Q: What does GGA-PBEsol give for a neutral Bi vacancy in MgMnBi2S4Cl2 (C2/m) (30-atom cell) (remark: not the ground state)?
A: The total spin magnetic moment of the cell is 12 μB and the largest local magnetic moment (spin contribution) is 3.828 μB.

Q: What does MVS give for a bismuth dopant on a hafnium site (Bi(Hf)) in hafnium trisulfide (HfS3) (P21/m) (1 in 8)?
A: The total spin magnetic moment of the cell is 0.996 μB and the largest local magnetic moment (spin contribution) is 0.117 μB.

Task: estimate the r²SCAN+D3(BJ)-ATM result for a nitrogen dopant on an oxygen site (N(O)) (next to 2 Si) in V2Si2O7 (Fd-3m) (1 in 28).
Answer: total spin magnetic moment of the cell 15 μB and largest local magnetic moment (spin contribution) 1.571 μB

Q: What does r²SCAN+D3(BJ) give for I substituting for S (site 1 of 7) in Hf3ZrS7Se (P3m1) (1 in 28) (remark: doubtful)?
A: The total spin magnetic moment of the cell is 0.124 μB and the largest local magnetic moment (spin contribution) is 0.020 μB.

Q: What does GGA-PBEsol give for a chlorine dopant on an oxygen site (Cl(O)) (site 1 of 2) in ScGe2TaO8 (I-4m2) (1 in 32)?
A: The total spin magnetic moment of the cell is 1 μB and the largest local magnetic moment (spin contribution) is 0.124 μB.

Task: estimate the optB88-vdW result for Mn substituting for In (site 2 of 2) in monoclinic InVO4 (C2/m) (1 in 4).
Answer: total spin magnetic moment of the cell 4 μB and largest local magnetic moment (spin contribution) 3.487 μB

Task: estimate the r²SCAN+D3(BJ)-ATM result for a neutral V-on-I antisite in NbVI6 (P-31m) (24-atom cell) (remark: doubtful: the cell isn't fully relaxed).
Answer: total spin magnetic moment of the cell 10 μB and largest local magnetic moment (spin contribution) 2.638 μB

Task: estimate the GGA-PBEsol result for a rhodium dopant on a nickel site (Rh(Ni)) in wolframite-type nickel molybdate (1 in 4) (remark: not the ground state).
Answer: total spin magnetic moment of the cell 5 μB and largest local magnetic moment (spin contribution) 1.357 μB

Q: What does r²SCAN give for In substituting for W in tetragonal WO3 (P4/ncc) (1 in 8) (remark: doubtful)?
A: The total spin magnetic moment of the cell is 3 μB and the largest local magnetic moment (spin contribution) is 1.233 μB.

Q: What does GGA-PBEsol give for Bi substituting for Co in Co4B6O13 (I-43m) (1 in 8) (remark: not the ground state)?
A: The total spin magnetic moment of the cell is 20 μB and the largest local magnetic moment (spin contribution) is 2.456 μB.

Q: What does r²SCAN+rVV10 give for Te substituting for Bi in Cs2AuBi (Cmcm) (1 in 8) (remark: doubtful: the moment doesn't fit the electron count, so bands are partly filled on this k-mesh)?
A: The total spin magnetic moment of the cell is 0.750 μB and the largest local magnetic moment (spin contribution) is 0.069 μB.

Task: estimate the GGA-PBEsol result for Cl substituting for O (3-fold site) in Y2ScAlO6 (C2/m) (1 in 36).
Answer: total spin magnetic moment of the cell 1 μB and largest local magnetic moment (spin contribution) 0.093 μB